Simulation summary

According to r2SCAN+rVV10, an adsorbed tungsten cluster of 4 atoms on clean IrO₂(110) (energetically preferred 3D or upright adsorption geometry) (remark: may include a change of the surface itself; the thin slab distorts) has a shortest W-W distance within the cluster of 2.39 Å, a shortest distance to a surface O atom of 1.93 Å, a net Bader charge on the cluster of 3.82 e, a net Hirshfeld spin moment on the cluster of 0.0 μB and an adhesion energy against the free cluster frozen in this shape (positive if bound) of 17.58 eV.